Calculated properties

orthorhombic SbSe [Cmce, #64], element: Sb | r2SCAN, with a core hole | site-averaged antimony 3d5/2 XPS binding energy calculated with a core hole 528.41 eV | ΔE$_{B}$ of Sb 3d5/2 (max − min over sites) 0.82 eV